Calculated properties

At the r2SCAN+rVV10 level, one Br atom on free-standing graphene with a divacancy whose 4 rim atoms are replaced by N and O in turn (remark: r2SCAN+rVV10 missed the one such barrier measured; bonds of the sheet break open) shows an energy at the translocation transition state referenced to the gas-phase atom of 2.10 eV, a transition-state energy for passing through the sheet, relative to ½ Br2 of 3.26 eV and a penetration TS energy referenced to an adatom on the defect-free sheet of 2.84 eV.

According to r²SCAN, Ni at the coincidence interface of Mo(110) with Ti(0001) (substituting on the most open Mo site, one solute atom per 1.05 nm², matched at 15:14 surface cells, rotated by 0.4°, Ti strained by 1.4% and -0.6%) (remark: not checked against measurements; an idealized interface, with no sites tried inside the Ti; the partner has distorted; may depend strongly on the coverage) has a solute binding energy relative to a substitutional site in bulk Mo, negative if bound of -0.55 eV.

According to r²SCAN, an iron-for-nitrogen substitution (Fe_{N}) in Ta4N5 [I4/m, no. 87] (most stable of the symmetry-inequivalent sites) (remark: not checked against measurements) has a solution energy of Fe relative to bulk Fe and N2 of 3.39 eV.

According to PBEsol on HSE06 geometries, an aluminum-for-gallium substitution complexed with a titanium-for-gallium substitution (Al_{Ga}–Ti_{Ga}) in beta-gallium oxide [C2/m, no. 12] (charge 0, spin 1/2, on the Ga site with 6 O at a mean 2.00 Å and the Ga site with 6 O at a mean 2.00 Å, about C1 symmetry, nucleus: Ga with 4 O at 1.83 to 1.86 Å, 3.46 Å from the atom with the most spin) (remark: rough, as it's sensitive to the k-mesh; the isotropic part lacks core polarization) has a gallium-69 contact hyperfine constant of 3.62 MHz and a ⁶⁹Ga anisotropic hyperfine parameter b (A∥ = a + 2b) of 0.35 MHz.

At the harmonic transition-state theory on rev-vdW-DF2 level, the reaction SiCl4* → SiCl3* + Cl* on Co/Si-terminated CoSi(100) precovered with 1.9 (Cp) per nm² (cell cross-section 1.56 nm^2) (remark: this method missed its lab check on clean surfaces' barriers; DFT didn't follow the whole path; may be too fast, as any rise to the separated fragments isn't counted) shows a lg(k_fwd/s⁻¹) at 200 °C of 8.8, a lg(k_fwd/s⁻¹) at 300 °C of 9.5 and a lg(k_fwd/s⁻¹) at 400 °C of 9.9.

According to PBEsol ΔSCF on r2SCAN geometries, a Si atom (bonded to 2 O at 1.66 to 1.76 Å, 1 N at 1.93 Å and 1 Ti at 2.56 Å; 2.9 Å from the defect's centre; 2.0 Å into the amorphous SiO2 from the electrode's outer plane) at H on O's site (2.0 Å into the amorphous SiO2 from the electrode's outer plane) in a stack of TiN(001)/a-SiO2/TiN(001) stack with 1.7 extra O atoms per nm² (remark: atoms' shifts narrowly missed their lab check; one small model of the interface; the shift's zero is unsure by a few tenths of an eV; the frozen core made Si's shifts 12% too large in test molecules) has a Si 2p binding energy minus its average over sites 3 to 5.5 Å from the metal in amorphous SiO2 without the defect of -1.89 eV, an initial-state contribution to the Si 2p core-level shift relative to the average line 3 to 5.5 Å from the metal in defect-free amorphous SiO2 of -0.49 eV and a final-state (screening) contribution to the Si 2p binding-energy shift with respect to the mean peak position 3–5.5 Å from the metal in amorphous SiO2 without the defect of -1.40 eV.

According to rev-vdW-DF2, an ordered monolayer of the carboxylic acid C13H10O2 (R-COOH → RCOO* + ½ H2, R = biphenyl-4-yl) on bare (110) surface of NiAl (packing density 4.33 molecules/nm², 2 per supercell) has a mean number of surface anchoring bonds of 2 per molecule and an average O–Al bond length (molecule–surface) of 1.89 Å.

At the harmonic transition-state theory on RPBE//rev-vdW-DF2 level, the dissociation of adsorbed SiBr3CH3 to adsorbed SiBr3 and CH3 on Si-terminated HfSi(210) (lattice constants b < c < a) (remark: the path may rise further; only an estimate, as no saddle converged; further bonds break past the saddle) shows a lg(k_fwd/s⁻¹) at 200 °C of 11.7, a lg(k_fwd/s⁻¹) at 300 °C of 11.8, a lg(k_fwd/s⁻¹) at 400 °C of 11.8, a log10 of the backward rate constant in site⁻¹ s⁻¹ at 300 °C and unit coverages of 9.0 and a log10 of the reaction probability per gas-surface collision at 300 °C of -6.2.

At the r²SCAN level, interstitial Os in IrSi [Pnma] (remark: not checked against measurements) shows an E_sol(Os) vs. bulk Os of 2.85 eV.

At the HSE06-D3(BJ)//r2SCAN+rVV10 with a ωB97M-V cluster correction level, the etch step (*Ge)Ge(OH)3 + H2O(g) + NH3(g) → *GeH + Ge(OH)4(g) + NH3(g) (H2O breaking the last Ge-Ge back bond, with NH3 as the proton's relay; once the site has reacted with 2 H2O) on Ge(111) with a monolayer of H (one on each outermost Ge atom) (supercell cross-section 1.25 nm²) (remark: r2SCAN+rVV10 missed its lab check on barriers) shows an activation barrier relative to the adsorbed reactants of 1.09 eV, a transition state energy E_TS referenced to the free reactants of 0.20 eV and an overall activation energy (maximum energy rise from any state to any later state, desorption included) of 1.09 eV.

At the HSE06 level, fluorine at an interstitial site (F_{i}) in Al2SbAs [P-4m2, no. 115] (alloy with an ordered atomic arrangement) (remark: not converged with the cell's size; a lower state may be missing; a charge may not be stable; this method missed its lab check on levels) shows a ZPL of the conduction-band-to-defect transition (initial charge state 0) of 1.08 eV, a Franck-Condon shift d_FC for capture of an electron by a center of charge 0 of 0.22 eV, an average phonon energy ⟨ħω⟩ for electron trapping at a defect of charge 0 of 35 meV, a classical ΔE_b for nonradiative electron capture at charge 0 of 0.82 eV, a luminescence band maximum for radiative capture of an electron by the defect with charge 0 of 0.86 eV and a PL FWHM (300 K, electron capture, initial charge 0) of 0.27 eV.

According to HSE06 on r2SCAN geometries, an O atom (bonded to 4 Zn at 1.97 to 2.14 Å) in amorphous gallium-zinc oxide (1:5 Ga:Zn) (quenched structure 5, no defects) (remark: such values missed their lab check; a learned potential made the glass) has a nuclear quadrupole coupling constant C_Q of ¹⁷O of -1.78 MHz.

At the r²SCAN level, Ag on Al's site in Ru2Al3 [I4/mmm] (the lowest of the inequivalent sites) (remark: not checked against measurements) shows a solution energy of Ag relative to bulk Ag and bulk Al of 2.83 eV.

At the G0W0@ωB97X-D3(BJ)//ωB97X-D3(BJ) level, gaseous ReBr (name: rhenium monobromide) (remark: not checked against measurements; a ground state's spin is unsure) shows an E_B of occupied level 1 (numbered from the HOMO, degenerate levels grouped) of 7.9 eV, an E_B of occupied level 2 (numbered from the HOMO, degenerate levels grouped) of 9.7 eV, an E_B of occupied level 3 (numbered from the HOMO, degenerate levels grouped) of 10.4 eV, an E_B of occupied level 4 (numbered from the HOMO, degenerate levels grouped) of 10.9 eV, an E_B of occupied level 5 (numbered from the HOMO, degenerate levels grouped) of 11.5 eV and an E_B of occupied level 6 (numbered from the HOMO, degenerate levels grouped) of 11.6 eV.

At the ωB97M-V//ωB97X-D3(BJ) level, the gas-phase dissociation WCl5(OtBu)⁻ → WCl5 + OtBu⁻ (remark: not checked against measurements; far from the other functionals) shows a dissociation energy at 0 K of 4.97 eV.

At the PBEsol ΔSCF on r2SCAN+rVV10 geometries level, an N atom (in C6H17HfN3; bonded to 2 C and Hf, and to Hf of the surface; N-C 1.48 Å, N-Hf 2.18 Å, N-surface Hf 2.39 Å) of the adsorbed product of the step O-Hf(NMe2)3* + O → O-Hf(NMe2)2(NMeCH2)* + OH (earlier: Hf(NMe2)4 binds at O-H and loses NMe2 as HNMe2) on hydroxylated monoclinic HfO2(-111), with 2.3 terminal OH and 2.3 bridging OH per nm² (coverage 0.76 per nm²) (remark: its lab check passed, but had no case like this; the product may have lower forms) shows a N 1s binding energy (referenced to the vacuum level of the adsorbate-free surface, calibrated to one measured line) of 403.36 eV.

According to r²SCAN, an O vacancy with added N near the interface of amorphous HfO2 on amorphous SiO2 (1.5 Å into the amorphous SiO2 from interface 1) (remark: one site in one model; not checked against measurements) has a reaction energy of passivation with N2 as the atomic reservoir, E_F at midgap of amorphous HfO2 (negative if exothermic) of -1.28 eV and a DFT reaction energy of NH3 passivation with 3/2 H2 by-product, E_F at mid-gap in amorphous HfO2 (negative values exothermic) of -0.29 eV.

At the r²SCAN level, the substitutional Al-P pair (both on Ru sites) in ruthenium [P63/mmc, no. 194] (96-site supercell, pair separation 4.25 Å, lattice-site separation 4.27 Å, 3 common host neighbors) shows a nearest P–Ru separation of 2.58 Å and a distance of the phosphorus atom from its nominal lattice position of 0.05 Å.

At the ωB97M-V/C-PCM//B3LYP-D4 level, the breaking of the Si–N bond by two molecules of aqueous HF in a Si(NH2)(OH)2-N(SiH3)2 cluster representing silicon nitride (3 additional explicit water molecules, 1 M preassociated etchant, associative pathway) (remark: this method missed its lab check) shows a relative Gibbs energy of intermediate 3 (adduct, 25 °C, separated reactants = 0) of -40.1 kJ/mol, a free energy of TS4 (3 hydrogen transfers) relative to the isolated reactants at 25 °C of -1.7 kJ/mol, a ΔG(separated reactants → adduct Int4) at 25 °C of -56.8 kJ/mol, a free energy of TS5 (Si-N bond breaking) at 25 °C with respect to the separated reactants of -40.8 kJ/mol and a free energy of the product complex with respect to the isolated reactants at 25 °C of -84.2 kJ/mol.

According to CCSD(T) with measured sublimation enthalpies, the reaction Ir(CH2CHCH2)(CO)3(g) + 19/4 O2(g) → Ir(s) + 6 CO2(g) + 2 H2(g) + 1/2 H2O(g) has a reaction enthalpy ΔH at T = 298 K of -21.46 eV.

According to rev-vdW-DF2, the band of the Al-C stretch of CH3 bonded to Al and Mo (mixed with the Mo-C stretch of CH3 bonded to Al and Mo; one mode per cell) at the reacting site after the step AlHMe2 → AlMe2* + H* on clean (110) surface of molybdenum (supercell cross-section 1.1 nm²) (remark: not checked against measurements; the product may have lower forms) has an out-of-plane IR intensity per cell of 2.7 km/mol.

According to optB88-vdW//rev-vdW-DF2, Mo(CH3NCH2) adsorbed on Si-terminated Mo3Si(110) with 17.7 × 10¹⁴ atoms/cm² of predeposited Si (cell cross-section 1.35 nm^2) (remark: the same calculation in rev-vdW-DF2 missed its lab check on clean surfaces; the surface itself rearranges; the search may have missed a lower arrangement of the layer) has a reaction energy to form it from solid molybdenum and gaseous CH4, NH3 and H2 of 1.43 eV and an adsorption energy relative to that on the clean surface (positive = destabilized) of -0.69 eV.

At the r²SCAN level, an O atom (bonded to 1 In, 1 Ga and 1 Zn; 1.80 Å from the defect) at interstitial H (charge +1; as a hydroxyl; nearest metals Zn at 2.3 Å, In at 2.6 Å, Ga at 2.8 Å, Zn at 2.9 Å and Ga at 2.9 Å) in In-Ga-Zn oxide (amorphous, 1:3:2 metal atomic ratio) (remark: not checked against measurements; a learned potential made the glass; includes a lasting rearrangement of the glass; without the cell's charged background, about 0.2 eV higher per unit of positive charge; with the core hole its sign may differ) shows an O 1s binding energy shift in the initial-state approximation, relative to the O mean in the pristine film of -0.10 eV and an O 1s binding energy shift in the initial-state approximation, relative to the same atom without the defect of 0.12 eV.

According to r2SCAN+rVV10, the band of the antisymmetric deformation of CH3 bonded to Si (4 modes per cell) at the reacting site after the step O-H* + SiMe3(NC4H8) → O-SiMe2(NC4H8)* + CH4 on amorphous SiO2 with 4.1 OH/nm² (supercell cross-section 1.5 nm²) (remark: such values missed their lab check in r2SCAN+rVV10; one small patch, and a learned potential made the glass; the product may have lower forms) has an intensity-weighted centroid of the harmonic frequencies of 1444 1/cm and a vibrational wavenumber in the harmonic approximation with hydrogen exchanged for deuterium of 1041 1/cm.

According to HSE06 on r2SCAN geometries, the F-43m GaP host with carbon incorporated at 3.12% of the phosphorus lattice positions (7.7×10²⁰ cm⁻³) (periodic neutral impurities, r2SCAN lattice of the undoped host, spin-orbit coupling neglected) (remark: not checked against measurements) has a VBM energy of the doped crystal relative to the pristine VBM, after alignment at the host cores of 0.071 eV, a spectral weight retained by the valence band edge of 99 %, a C contribution to the valence band maximum of 2.1 %, a change in CBM energy due to doping, with the host atom cores as reference of 0.050 eV, a spectral weight retained by the conduction band edge of 98 % and a fraction of the conduction band edge state on carbon of 0.4 %.

At the B3LYP-D4/C-PCM with no outer waters level, the [MoO(C6H4O2)(C6H5O2)2] species in an aqueous medium (distorted octahedral, singlet, ligand bound by 4 phenolic O and 1 phenolic OH, protonated at coordinated phenolic O and phenolic O; ligand, in any protonation state: catecholate) shows an O–H distance for the bond involving the most positive hydrogen atom of 0.972 Å, an E_ZPE of 760.9 kJ/mol and a CN_Mo of 6.

At the HISS level, P_In defect near the interface between Al2O3 and In-terminated InP(001) (at 0.4 Å into InP off interface 1, the cation-terminated InP (001) upper face bordering Al2O3, with bonds to 3 O and 2 P) (remark: one site in one model; one charge is only metastable; a charge may be bound only by the small cell; the same calculation in HSE06 missed its lab check) shows a 0/-1 trap level above the InP valence band edge of 2.23 eV and a 0/-2 trap level above the InP valence band edge of 2.04 eV.

At the PBEsol ΔSCF on r2SCAN+rVV10 geometries level, a C atom (in C2H5; bonded to 2 H and C, and to In of the surface) of the adsorbed product of the step ZnEt2 → ZnEt* + Et* on clean (110) surface of InAs (areal coverage of 0.64 per square nanometer) (remark: not checked against measurements; the product may have lower forms) shows a C 1s core-level shift (CLS) relative to C bonded to 3 H and C in gas-phase ZnEt2 of -2.31 eV.

At the r2SCAN+rVV10 level, initially bare rutile GeO2(110), after replacing 2.8 O per nm² by S (1.07 nm^2 surface supercell) (remark: sensitive to the slab's thickness) shows a mean net atomic charge (Bader) before modification, surface Ge that gains 1 added S neighbors of 2.55 e, a final-state mean Bader charge of surface germanium bonded to 1 added S of 2.35 e, a d_bb(Ge–O), mean over intact back bonds, before modification, surface Ge bonded to 1 added S of 1.935 Å and an avg. Ge-O back bond length, modified surface, intact bonds, surface Ge with 1 added S of 1.928 Å.

At the DD-PBE0 on HSE06 geometries level, a calcium-for-gallium substitution complexed with a cadmium-for-gallium substitution (Ca_{Ga}–Cd_{Ga}) in wurtzite gallium nitride (charge +1, spin 3/2, about C1 symmetry, nucleus: Ga with 4 N at 1.92 to 1.96 Å, 1.96 Å from the atom with the most spin, the lower in isotropic coupling's size of 2 such) (remark: a state with opposed spins is lower; the ground state is unsure) shows a ⁶⁹Ga quadrupolar coupling constant C_Q of 21.0 MHz and a N↑ − N↓ in the atom's Voronoi cell of -0.007 electrons.

At the DD-r2SCAN level, tantalum at an interstitial site (Ta_{i}) in α-alumina (ground-state structure at each charge state q) (remark: not checked against measurements) shows a relaxation volume of the defect with charge +3, electron chemical potential at the VBM of 25.1 Å³, a relaxation volume of the defect with charge +3, electron chemical potential at the CBM of 49.3 Å³, a dE_f/dε_∥ ((001) biaxial strain, tension positive, charge state +3, E_F = E_VBM) of -324 meV/% and a formation energy change per unit tensile strain under [100] uniaxial stress, q = +3, E_F at the valence band maximum of -114 meV/%.

According to DD-r2SCAN, a zinc-for-indium substitution complexed with an indium vacancy defect (Zn_{In}–Vac_{In}) in bixbyite indium oxide [Ia-3, no. 206] (at In sites with 6 O neighbors (average 2.18 Å) and 6 O neighbors (average 2.19 Å), spin moment 3 μB in the +1 charge state and 2 μB in the 0 charge state) (remark: the same atoms are lower as another defect; the spin is unsure) has a generalised configuration coordinate offset ΔQ between the +1 and 0 charge states of 3.03 amu^½ Å and a peak atomic displacement for the +1/0 charge-state pair of 0.17 Å.